First-principles data

With ωB97X-D3(BJ), we obtain for the precursor complex in the gas-phase ligand metathesis of NiCl$_2$ with AlH(CH$_3$)$_2$ giving NiHCl and Al(CH$_3$)$_2$Cl (triplet multiplicity) a S$_{rel}$ (298 K, 1 bar, separated reactants as zero) of -154.4 J/(mol K), a length of the additional Ni-Al bond between the two reactants of 2.65 Å, a Mayer bond order for the additional inter-reactant Ni-Al bond of 0.17, a length of the additional Ni-C bond between the two reactants of 2.07 Å, a Mayer bond order for the additional inter-reactant Ni-C bond of 0.65 and an overall charge on the first reactant's atoms by Hirshfeld (stockholder) partitioning of -0.01 e. With ωB97X-D3(BJ), we obtain for the pre-reaction complex for the gas-phase abstraction reaction Ta(CH$_3$O)$_5$ + O → Ta(CH$_3$O)$_4$(HCHO) + OH (triplet multiplicity) a S$_{rel}$ (298 K, 1 bar, separated reactants as zero) of -111.2 J/(mol K), a length of the additional Ta-O bond between the two reactants of 2.07 Å, a Mayer bond order for the additional inter-reactant Ta-O bond of 0.71, an internuclear distance R(O–O) of the extra bond between the two reacting species of 2.17 Å, an O–O Mayer bond order (additional bond between the reactants) of 0.32 and an overall charge on the first reactant's atoms by Hirshfeld (stockholder) partitioning of 0.14 e. Calculations on the reactant complex of the protolysis reaction Zr(N(CH$_3$)$_2$)4 + N$_2$H$_4$ → Zr(N(CH$_3$)$_2$)3(NH$_2$NH) + HN(CH$_3$)$_2$ in the gas phase (calculated as a singlet) with ωB97X-D3(BJ) yield a S$_{rel}$ (298 K, 1 bar, separated reactants as zero) of -170.1 J/(mol K) and an overall charge on the first reactant's atoms by Hirshfeld (stockholder) partitioning of -0.17 e. With ωB97X-D3(BJ), we obtain for an intermediate of the gas-phase ligand exchange Ir(CH3)F5 + Al(CH3)3 → Ir(CH3)2F4 + Al(CH3)2F (quartet, whose only reacting bonds are the old Ir-F and the new Al-F) a S$_{rel}$ (298 K, 1 bar, separated reactants as zero) of -128.7 J/(mol K), a length of the additional F-Al bond between the two reactants of 1.90 Å, a Mayer bond order for the additional inter-reactant F-Al bond of 0.47, an overall charge on the first reactant's atoms by Hirshfeld (stockholder) partitioning of -0.11 e and a spin density summed over the first reactant's atoms of 2.03. With ωB97X-D3(BJ), we obtain for an intermediate complex in the gas-phase insertion reaction of NiCl$_2$ with SiF$_2$ forming Ni(SiClF$_2$)Cl (multiplicity = 3, bonds present: both old and new) a S$_{rel}$ (298 K, 1 bar, separated reactants as zero) of -132.5 J/(mol K), an overall charge on the first reactant's atoms by Hirshfeld (stockholder) partitioning of -0.05 e and a spin density summed over the first reactant's atoms of 1.75. Calculations on the reactant complex of the gas-phase oxidative addition RhH(PF3)3 + NH3 → RhH2(NH2)(PF3)3 (singlet) with ωB97X-D3(BJ) yield a S$_{rel}$ (298 K, 1 bar, separated reactants as zero) of -156.1 J/(mol K) and an overall charge on the first reactant's atoms by Hirshfeld (stockholder) partitioning of -0.22 e. With ωB97X-D3(BJ), we obtain for the reactant complex of the gas-phase reaction HfCp2Cl2 + SiH(OSiH3)3 → HfHCpCl2 + Si(OSiH3)3(cyclo[CHCHCHCHCH]) (singlet; second reactant: a molecular model of a hydride; surface modeled: silica) a S$_{rel}$ (298 K, 1 bar, separated reactants as zero) of -183.9 J/(mol K) and an overall charge on the first reactant's atoms by Hirshfeld (stockholder) partitioning of 0.12 e. Calculations on the reactant adduct in the vapor-phase protolysis step WCl$_5$ + PH$_3$ → W(PH$_2$)Cl$_4$ + HCl (multiplicity = 2) with ωB97X-D3(BJ) yield a S$_{rel}$ (298 K, 1 bar, separated reactants as zero) of -148.2 J/(mol K), an overall charge on the first reactant's atoms by Hirshfeld (stockholder) partitioning of -0.29 e and a spin density summed over the first reactant's atoms of 0.98. With ωB97X-D3(BJ), we obtain for the product complex of the gas-phase silylation Rh(Me-amd)(CO)2 + Si2H6 → Rh(SiH3)(CO)2 + SiH3N(C(CH3)(NCH3))(CH3) (singlet; Me-amd: N,N'-dimethylacetamidinate) a S$_{rel}$ (298 K, 1 bar, separated reactants as zero) of -173.4 J/(mol K), a length of the additional Rh-Si bond between the two reactants of 2.98 Å, a Mayer bond order for the additional inter-reactant Rh-Si bond of 0.18, a length of the additional C-Si bond between the two reactants of 2.79 Å, a Mayer bond order for the additional inter-reactant C-Si bond of 0.16 and an overall charge on the first reactant's atoms by Hirshfeld (stockholder) partitioning of 0.14 e. With ωB97X-D3(BJ), we obtain for the product complex of the gas-phase protolysis Ru(Me-amd)2(CO)2 + CH3OH → Ru(Me-amd)(CH3O)(CO)2 + HMe-amd (singlet; HMe-amd: N,N'-dimethylacetamidine, Me-amd: N,N'-dimethylacetamidinate) a S$_{rel}$ (298 K, 1 bar, separated reactants as zero) of -196.9 J/(mol K) and an overall charge on the first reactant's atoms by Hirshfeld (stockholder) partitioning of 0.21 e. With ωB97X-D3(BJ), we obtain for the precursor complex in the gas-phase ligand metathesis of WH(O)Cl$_3$ with AlH$_3$ giving WH$_2$(O)Cl$_2$ and AlH$_2$Cl (calculated as a singlet) a S$_{rel}$ (298 K, 1 bar, separated reactants as zero) of -155.9 J/(mol K), a length of the additional W-Al bond between the two reactants of 2.78 Å, a Mayer bond order for the additional inter-reactant W-Al bond of 0.27, a length of the additional O-Al bond between the two reactants of 1.83 Å, a Mayer bond order for the additional inter-reactant O-Al bond of 0.69 and an overall charge on the first reactant's atoms by Hirshfeld (stockholder) partitioning of -0.10 e. With ωB97X-D3(BJ), we obtain for an intermediate of the gas-phase ligand exchange Ni(Me-amd)2 + AlH3 → NiH(Me-amd) + AlH2(Me-amd) (singlet, with both the old and the new bonds; Me-amd: N,N'-dimethylacetamidinate) (remark: spin-contaminated) a S$_{rel}$ (298 K, 1 bar, separated reactants as zero) of -180.9 J/(mol K), a length of the additional Ni-Al bond between the two reactants of 2.46 Å, a Mayer bond order for the additional inter-reactant Ni-Al bond of 0.34 and an overall charge on the first reactant's atoms by Hirshfeld (stockholder) partitioning of 0.13 e. With ωB97X-D3(BJ), we obtain for the precursor complex in the gas-phase ligand metathesis of HfH$_2$F$_2$ with AlH$_3$ giving HfH$_3$F and AlH$_2$F (calculated as a singlet) a S$_{rel}$ (298 K, 1 bar, separated reactants as zero) of -145.2 J/(mol K), a length of the additional Hf-Al bond between the two reactants of 2.66 Å, a Mayer bond order for the additional inter-reactant Hf-Al bond of 0.50, a length of the additional Hf-H bond between the two reactants of 2.19 Å, a Mayer bond order for the additional inter-reactant Hf-H bond of 0.28 and a length of the additional H-Al bond between the two reactants of 1.65 Å. With ωB97X-D3(BJ), we obtain for the reactant complex of the gas-phase abstraction Rh(EtCp)(chd) + Br → Rh(cyclo[C(CH2CH2)CHCHCHCH])(chd) + HBr (doublet; chd: 1,3-cyclohexadiene) a S$_{rel}$ (298 K, 1 bar, separated reactants as zero) of -122.4 J/(mol K), a length of the additional Rh-Br bond between the two reactants of 2.63 Å, a Mayer bond order for the additional inter-reactant Rh-Br bond of 0.66, an overall charge on the first reactant's atoms by Hirshfeld (stockholder) partitioning of 0.37 e and a spin density summed over the first reactant's atoms of 0.84. Calculations on the product complex of the gas-phase ligand exchange MoO2(acac)2 + AlCl3 → MoO2(acac)Cl + Al(acac)Cl2 (singlet; acac: acetylacetonate) with ωB97X-D3(BJ) yield a S$_{rel}$ (298 K, 1 bar, separated reactants as zero) of -187.6 J/(mol K), a length of the additional Mo-Cl bond between the two reactants of 2.79 Å, a Mayer bond order for the additional inter-reactant Mo-Cl bond of 0.42, a length of the additional O-Al bond between the two reactants of 1.93 Å, a Mayer bond order for the additional inter-reactant O-Al bond of 0.55 and an overall charge on the first reactant's atoms by Hirshfeld (stockholder) partitioning of 0.28 e. Calculations on the reactant complex of the gas-phase insertion Ti(CH3)2Cp2 + SiCl2 → Ti(SiCl2CH3)(CH3)Cp2 (singlet) with ωB97X-D3(BJ) yield a S$_{rel}$ (298 K, 1 bar, separated reactants as zero) of -181.7 J/(mol K) and an overall charge on the first reactant's atoms by Hirshfeld (stockholder) partitioning of 0.45 e.